Task: estimate the PBEsol result for Ge substituting for Ga (site 1 of 3) in FeGa (R-3m) (1 in 13).
Answer: electronic density of states near the Fermi level (within about 0.4 eV) 0.765 states/eV per atom, spin polarization around the Fermi energy -32.93 %, net magnetic moment of the simulation cell (spin only) 22.52 Bohr magnetons and largest local magnetic moment (spin contribution) 2.044 Bohr magnetons

Task: estimate the PBEsol result for the (001) surface plane of WMoIrAg (Pmma) (9.8 Å slab).
Answer: electron work function 4.3 eV

Task: estimate the r2SCAN result for K4RhO5 (I4).
Answer: largest local magnetic moment (spin contribution) 1.257 Bohr magnetons

Task: estimate the BLYP result for the (100) surface of MgSn2 (C2/m) (9.5 Å film).
Answer: electronic density of states near the Fermi level (within about 0.2 eV) 0.476 states/eV per atom

Q: What does HSE06 give for the (110) surface plane of Mg2Sc2Cu (I4/mmm) (9.2 Å slab)?
A: The electronic density of states near the Fermi level (within about 0.2 eV) is 0.495 states/eV per atom.

Task: estimate the PBEsol+DMFT result for the (001) surface plane of PdTeI (P4_2/mmc) (5.6 Å slab).
Answer: computed band gap 0.0 eV

Task: estimate the HSE06 result for the (001) surface of UPt (Cmcm) (6.0 Å film).
Answer: magnetic moment 1.0 μB per atom

Task: estimate the HSE06 result for the (100) surface plane of VSiSb (P4/nmm) (3.5 Å slab).
Answer: largest local magnetic moment (spin contribution) 2.098 Bohr magnetons

Q: What does MACE-MPA-0 (machine-learned potential) give for a neutral Y-on-Ni antisite defect (Y_Ni) in YNi2Zn3 (P6/mmm) (36-atom supercell, referenced to the pure elements)?
A: The formation energy E_f is 1.7 eV.

Q: What does LDA give for a neutral Cu vacancy (V_Cu) in Mg3AgCu2 (P4/mmm) (24-atom supercell, referenced to the pure elements) (remark: doubtful: it includes the strain energy of another functional's geometry)?
A: The formation energy E_f is 0.4 eV.

Q: What does PBEsol give for LiNb2O4 (Pnnm)?
A: The electronic density of states near the Fermi level (within about 0.4 eV) is 0.494 states/eV per atom.

Task: estimate the LDA result for Ge at the Al position (Ge_Al) (site 1 of 2) in Sc4Al3N7 (C2/m) (1 out of 9) (remark: doubtful: it includes the strain energy of another functional's geometry).
Answer: ΔE_sub 3.4 eV

Q: What does r2SCAN give for Pt at the Ag position (Pt_Ag) in AgP3O8 (C2/m) (1 out of 4)?
A: The ΔE_sub is 2.9 eV.

Q: What does PBEsol give for the (10-10) surface plane of Co2Pd (P-62m) (15.5 Å slab)?
A: The electron work function is 4.7 eV.

Q: What does BEEF-vdW give for Cd at the Cu position (Cd_Cu) (next to 8 In and 2 Ni) in NiAgCu2In8 (C222) (1 out of 6) (remark: doubtful: it includes the strain energy of another functional's geometry)?
A: The ΔE_sub is 0.5 eV.

Task: estimate the MACE-MPA-0 (machine-learned potential) result for Ni3AuBi8 (R-3).
Answer: formation energy per atom 0.0 eV/atom